HSE06 hybrid DFT predicts that Rb4ZnGa12Sb4P6 [#217] has a calculated E_g^dir of 1.76 eV. r²SCANh gives BaNbO2N [#26] a calculated E_g^dir of 2.79 eV and a ρ of 6.39 g/cm^3. HSE06 hybrid DFT gives SiB4O8 [#32] a calculated E_g^dir of 9.90 eV. HSE06 hybrid DFT predicts that CuNOF4 [#9] has a calculated E_g^dir of 3.56 eV. r2SCAN meta-GGA predicts that vanadium dioxide [#14] has a calculated E_g^dir of 0.13 eV. HSE06 hybrid DFT gives alpha-mercurous molybdate [#15] a calculated E_g^dir of 3.07 eV, a calculated band gap with SOC of 2.93 eV, a ρ of 7.87 g/cm^3 and an energy relative to competing phases of 24 meV atom⁻¹. HSE06 hybrid DFT predicts that Be2Ge3O8 [Pmn21] has a calculated E_g^dir of 3.96 eV. HSE06 hybrid DFT gives InGa3O4(OH)4 [Pm] a calculated E_g^dir of 4.61 eV.